{"compound": "reaction Rh(EtCp)(CO)2* → Rh(cyclo[C(CHCH3)CHCHCHCH])(CO)2* + H* on Rh(111)", "method": "RPBE//rev-vdW-DF2", "remark": "it probably has a faster way to split", "activation barrier from the adsorbed reactant [eV]": 0.83, "energy of the transition state relative to the gas-phase reactant [eV]": -0.52}
{"compound": "the reaction Ru(dmbd)(CO)3* → Ru(CH3C(CH)C(CH2)CH3)(CO)3* + H* on Ru(10-11)", "system": "dmbd: 2,3-dimethylbutadiene", "method": "r2SCAN+rVV10//rev-vdW-DF2", "remark": "the same calculation in rev-vdW-DF2 missed its lab check; it probably has a faster way to split", "activation barrier from the adsorbed reactant [eV]": 0.32, "energy of the transition state relative to the gas-phase reactant [eV]": -4.85}